- Ca2MnO3 (Immm): r²SCAN+U splitting between the top valence band and the next same-spin band 0.22 eV
- CoBr₂·2H₂O (No. 12): r²SCAN+U+rVV10 splitting between the top valence band and the next same-spin band 0.46 eV
- CuGe₂O₇Sr₂ (No. 113): r2SCAN meta-GGA splitting between the top valence band and the next same-spin band 0.00 eV
- FeO₈S₂ (No. 12): r²SCAN+U+rVV10 splitting between the top valence band and the next same-spin band 0.04 eV
- CLi₂MnO₇S (No. 11): r²SCAN+U splitting between the top valence band and the next same-spin band 0.00 eV
- sodium iridium oxide Na₆IrO₆ (No. 148): r2SCAN meta-GGA splitting between the top valence band and the next same-spin band 0.00 eV
- thallium calcium manganese chloride TlCaMnCl₅ (No. 15): r²SCAN+U+rVV10 splitting between the top valence band and the next same-spin band 0.14 eV
- rubidium plutonium niobium oxide Rb₃PuNb₂O₈ (No. 164): r2SCAN meta-GGA splitting between the top valence band and the next same-spin band 0.14 eV
- SrSbO2Te (Cmcm): r2SCAN meta-GGA splitting between the top valence band and the next same-spin band 0.00 eV
- aluminum titanium telluride AlTi₄Te₈ (No. 216): r²SCAN+rVV10 splitting between the top valence band and the next same-spin band 0.00 eV
- C8H2Cu2O6 (R-3): r²SCAN+rVV10 splitting between the top valence band and the next same-spin band 0.00 eV
- Fe2V(PO4)3 (C2/c): r²SCAN+U splitting between the top valence band and the next same-spin band 0.16 eV
- nickel rhodium niobium oxide NiRhNbO₆ (No. 102): r²SCAN+U splitting between the top valence band and the next same-spin band 0.05 eV
- KFeBP2O8(OH) (P21/c): r²SCAN+U splitting between the top valence band and the next same-spin band 0.00 eV
- Br₂Cl₄PaRb₂ (No. 139): r²SCAN+rVV10 splitting between the top valence band and the next same-spin band 2.77 eV, energy spacing ΔE between the α- and β-spin valence-band tops 2.80 eV
- zinc ruthenium oxide ZnRu₂O₆ (No. 136): r2SCAN meta-GGA splitting between the top valence band and the next same-spin band 0.00 eV
- RbLiNpTe3 (Cmcm): r²SCAN+rVV10 splitting between the top valence band and the next same-spin band 0.00 eV
- beta-cupric pyrophosphate (No. 12): r2SCAN meta-GGA splitting between the top valence band and the next same-spin band 0.16 eV
- mercury palladium fluoride HgPdF₅ (No. 15): r2SCAN meta-GGA splitting between the top valence band and the next same-spin band 0.00 eV
- SrCdMn2F8 (Cmmm): r²SCAN+U splitting between the top valence band and the next same-spin band 0.10 eV
- spinel magnesium ferrite: r²SCAN+U splitting between the top valence band and the next same-spin band 0.02 eV
- mullite-type Mn₂O₅Pr: r²SCAN+U splitting between the top valence band and the next same-spin band 0.00 eV
- Br₄F₂Rb₂Ru (No. 12): r²SCAN+rVV10 splitting between the top valence band and the next same-spin band 0.50 eV
- yttrium cobalt fluoride YCoF₆ (No. 5): r²SCAN+U splitting between the top valence band and the next same-spin band 0.19 eV
- lithium manganese protactinium selenide Li₃Mn₂PaSe₆ (No. 12): r2SCAN meta-GGA splitting between the top valence band and the next same-spin band 0.16 eV
- lithium thallium palladium fluoride LiTl₂PdF₆ (No. 139): r2SCAN meta-GGA splitting between the top valence band and the next same-spin band 0.07 eV
- cesium potassium rhodium fluoride CsKRhF₆ (No. 149): r2SCAN meta-GGA splitting between the top valence band and the next same-spin band 0.00 eV, energy spacing ΔE between the α- and β-spin valence-band tops 0.34 eV
- BaO₇Si₂V (No. 63): r²SCAN+U splitting between the top valence band and the next same-spin band 0.00 eV
- lithium actinium tungsten oxide LiAc₂WO₆ (No. 14): r²SCAN+U splitting between the top valence band and the next same-spin band 2.32 eV
- SmFe₃(BO₃)₄ (samarium iron borate) (No. 155): r²SCAN+U splitting between the top valence band and the next same-spin band 0.18 eV
- AsMnO₆Pa (No. 163): r²SCAN+U splitting between the top valence band and the next same-spin band 0.10 eV
- barium neodymium molybdenum oxide Ba₂NdMoO₆ (No. 2): r²SCAN+U splitting between the top valence band and the next same-spin band 1.70 eV